Formula	System	Method	Remark	Result
bare NiSi(010), in the setting Pnma, whose b is the shortest axis	Cl atom (in Cl3Ti; bonded to Ti, and to Si of the surface; one of 2 alike) of reacted TiCl4 (split into Cl3Ti (on Ni and Si) and Cl (on Si)), coverage 0.89 per nm²	PBEsol ΔSCF on r2SCAN+rVV10 geometries	not checked against measurements; the thin slab distorts; the surface is metastable, as it has a lower form; other products may be lower	chemical shift of the chlorine 2p3/2 binding energy relative to chlorine bonded to titanium in TiCl4 vapour, corrected by adding the work function of the adsorbate-free surface -2.35 eV
bare Mo(110) surface	Cl atom (bonded to 3 Mo of the surface) of reacted MoO2Cl2 (split into ClMo (on Mo), 2 × O (on Mo) and Cl (on Mo)), θ = 0.89 nm⁻²	RPBE ΔSCF on r2SCAN+rVV10 geometries	not checked against measurements; other products may be lower	chemical shift of the chlorine 2p3/2 binding energy relative to chlorine bonded to molybdenum in MoO2Cl2 vapour, corrected by adding the work function of the adsorbate-free surface -2.62 eV